First-principles data

DFT (PBEsol) gives the (101) surface of Ba2La4Sb3O2 in I4/mmm (14.5 Å film) a density of electronic states g(E) within roughly 0.2 eV on either side of the Fermi level of 0.665 states/eV per atom.
MS1 gives Co2Ni in I4/mmm a density of electronic states g(E) within roughly 0.2 eV on either side of the Fermi level of 0.857 states/eV per atom, a ⟨v_F⟩ of 3.551 10⁵ m/s, a spin polarization near the Fermi level of -67.71 % and a maximum local spin moment of 1.821 Bohr magnetons.
BEEF-vdW predicts that the (001) HgSn3SbAs surface in P21/m, #11 (8.9 Å film) has a density of electronic states g(E) within roughly 0.2 eV on either side of the Fermi level of 0.507 states/eV per atom.
WC gives the (001) surface of BaIrIn2 in Cmcm (8.1 Å film) a density of electronic states g(E) within roughly 0.2 eV on either side of the Fermi level of 0.676 states/eV per atom.
DFT (PBEsol) gives the (001) Y2RhAl4Ge2 surface in I4/mmm, #139 (9.8 Å film) a density of electronic states g(E) within roughly 0.2 eV on either side of the Fermi level of 0.614 states/eV per atom.
DFT (PBEsol) gives a slab cut parallel to the (110) plane of Ti2ZnGe3 (about 8 Å thick (on the ordered crystal's own axes), with Hf for the outermost Ti) a density of electronic states g(E) within roughly 0.2 eV on either side of the Fermi level of 0.505 states/eV per atom.
WC gives the (0001) Rh3Pt surface in P63/mmc, #194 (4.4 Å film) (remark: doubtful) a density of electronic states g(E) within roughly 0.2 eV on either side of the Fermi level of 1.721 states/eV per atom.
HISS predicts that the (11-20) Au2SnBi surface in P-6m2, #187 (4.5 Å film) has a density of electronic states g(E) within roughly 0.2 eV on either side of the Fermi level of 0.312 states/eV per atom.
HSE06 hybrid DFT predicts that a (110) film of YAu2In (about 7 Å thick, with Cu for the outermost Au) has a density of electronic states g(E) within roughly 0.2 eV on either side of the Fermi level of 0.468 states/eV per atom.
rev-vdW-DF2 predicts that Sr2Cu in I4/mcm, #140 has a density of electronic states g(E) within roughly 0.2 eV on either side of the Fermi level of 0.848 states/eV per atom.
mBEEF gives a slab cut parallel to the (001) plane of AuAgIn (about 9 Å thick, with Sn for the outermost Au) (remark: doubtful) a density of electronic states g(E) within roughly 0.2 eV on either side of the Fermi level of 0.313 states/eV per atom.
HSE06 hybrid DFT predicts that Pt5Zn in P4/mmm, #123 has a density of electronic states g(E) within roughly 0.2 eV on either side of the Fermi level of 0.957 states/eV per atom.
AM05 gives the (11-20) Ta3MoGa2C2 surface in P3m1, #156 (7.7 Å film) a density of electronic states g(E) within roughly 0.2 eV on either side of the Fermi level of 0.638 states/eV per atom.
HSE06 hybrid DFT predicts that the (100) CaPd4Bi2 surface in P42/mnm, #136 (8.0 Å film) has a density of electronic states g(E) within roughly 0.2 eV on either side of the Fermi level of 0.327 states/eV per atom.
HISS gives the (100) MoAl4 surface in I4/m, #87 (6.5 Å film) a density of electronic states g(E) within roughly 0.2 eV on either side of the Fermi level of 0.343 states/eV per atom.
DFT-LDA predicts that Y3CoTe in P21/m, #11 has a density of electronic states g(E) within roughly 0.2 eV on either side of the Fermi level of 0.808 states/eV per atom.
optB88-vdW gives the (11-20) MgInVCl6 surface in P312, #149 (12.6 Å film) a density of electronic states g(E) within roughly 0.2 eV on either side of the Fermi level of 0.456 states/eV per atom, a spin polarization near the Fermi level of 100 % and a maximum local spin moment of 2.064 Bohr magnetons.
r2SCAN meta-GGA gives the (010) Fe2Pt2Pd5 surface in C2/m, #12 (3.8 Å film) a density of electronic states g(E) within roughly 0.2 eV on either side of the Fermi level of 0.671 states/eV per atom and a spin polarization near the Fermi level of -26.71 %.
HSE06 hybrid DFT gives Mg3AuAg2 in P4/mmm, #123 a density of electronic states g(E) within roughly 0.2 eV on either side of the Fermi level of 0.238 states/eV per atom.
DFT (PBEsol) gives the (100) surface of Mn3Si in Pmmn (8.2 Å film) (remark: doubtful) a density of electronic states g(E) within roughly 0.2 eV on either side of the Fermi level of 0.985 states/eV per atom, a spin polarization near the Fermi level of -2.18 % and a maximum local spin moment of 2.399 Bohr magnetons.
HISS gives the (100) Ag2Cu3 surface in P4/mmm, #123 (4.2 Å film) a density of electronic states g(E) within roughly 0.2 eV on either side of the Fermi level of 0.226 states/eV per atom.
DFT-LDA gives the (100) Ag3CuIn surface in Pnma, #62 (10.5 Å film) a density of electronic states g(E) within roughly 0.2 eV on either side of the Fermi level of 0.313 states/eV per atom.
r2SCAN+SOC predicts that the (100) TiIr2Ga surface in I4/mmm, #139 (8.1 Å film) (remark: doubtful) has a density of electronic states g(E) within roughly 0.2 eV on either side of the Fermi level of 0.656 states/eV per atom.
DFT (PBEsol) predicts that the (11-20) Mo2CSi surface in P-6m2, #187 (7.4 Å film) has a density of electronic states g(E) within roughly 0.2 eV on either side of the Fermi level of 0.568 states/eV per atom.
HISS gives the (001) surface of Ti6CO2 in Pnnm (17.8 Å film) a density of electronic states g(E) within roughly 0.2 eV on either side of the Fermi level of 0.390 states/eV per atom.
DFT-LDA predicts that the (010) Au2GeBi2 surface in P-1, #2 (6.0 Å film) (remark: doubtful) has a density of electronic states g(E) within roughly 0.2 eV on either side of the Fermi level of 0.508 states/eV per atom.
BLYP gives the (001) surface of Ba2InO4 in I4/mmm (19.8 Å film) a density of electronic states g(E) within roughly 0.2 eV on either side of the Fermi level of 1.282 states/eV per atom.
r2SCAN meta-GGA gives the (110) La5Ag3 surface in P4/mmm, #123 (5.3 Å film) a density of electronic states g(E) within roughly 0.2 eV on either side of the Fermi level of 1.340 states/eV per atom.
r2SCAN+SOC predicts that the (10-11) Ta3Mo4 surface in R-3m, #166 (11.4 Å film) has a density of electronic states g(E) within roughly 0.2 eV on either side of the Fermi level of 0.722 states/eV per atom.
DFT (PBEsol) gives Mg5IrPd4 in P4/mmm, #123 a density of electronic states g(E) within roughly 0.2 eV on either side of the Fermi level of 0.304 states/eV per atom.
DFT-LDA predicts that a slab cut parallel to the (010) plane of MoPt2Si2Ge (about 9 Å thick (on the ordered crystal's own axes)) has a density of electronic states g(E) within roughly 0.2 eV on either side of the Fermi level of 0.546 states/eV per atom.
HLE17 gives the (0001) TiMo4 surface in R-3m, #166 (4.5 Å film) a density of electronic states g(E) within roughly 0.2 eV on either side of the Fermi level of 1.334 states/eV per atom.